Formula; System; Method; Remark; net Ru GPC at 100 °C [atoms/nm²]; net Ru GPC at 200 °C [atoms/nm²]
thermal Ru ALD on the Ru(0001) surface with Ru(EtCp)(DMPD) precursor followed by H₂ co-reactant; doses: 10 Pa for 2 s then 100 Pa for 10 s, with 5 s purges, dmpd: 2,4-dimethylpentadienyl; a mean-field microkinetic model on r2SCAN+rVV10//rev-vdW-DF2 (worse than guessing on published processes); "this model missed its lab check; the model has no sink for the precursor's carbon, so any that stays limits growth; no growth of Ru, with solid C favoured; that may be false, as this functional puts deposition too far uphill"; 0.00; 0.00